Computed values

When Ca randomly substituted for Al in CaAl₂ in Fd3̄m, No. 227 (5.9 per 100 lattice sites, or 9% of the Al sites) is calculated with GGA-PBEsol, the shortest distance from Ca to the nearest Ca is 3.01 Å, the shortest distance from Ca to the nearest Al is 2.89 Å and the shortest distance from Al to the nearest Al is 2.61 Å.